{"compound": "TS of the protolysis GaH2(CH3)(g) + H2(g) → GaH3(g) + CH4(g)", "system": "singlet pathway", "method": "ωB97X-D3(BJ)", "breaking gallium–carbon bond distance [Å]": 2.19, "Mayer bond order (MBO) of the Ga–C bond being broken": 0.61, "breaking-bond distance r(H–H) [Å]": 1.07, "MBO(H–H) for the bond being broken": 0.38, "incipient Ga–H bond distance [Å]": 1.76, "Mayer bond order of the forming Ga-H bond": 0.49}
{"compound": "Ga(C2H5)2(OH) + H2O → Ga(C2H5)(OH)2 + C2H6 (gas-phase protonolysis)", "method": "ωB97X-D3(BJ)", "length of the reacting Ga–C bond in the first reactant [Å]": 1.97, "Ga-C Mayer BO (reacting bond, reactant 1)": 1.02, "Hirshfeld charge of Ga in the first reactant [e]": 0.54, "length of the reacting H–O bond in the second reactant [Å]": 0.96, "Mayer bond order of the second reactant's reacting hydrogen–oxygen bond": 1.00}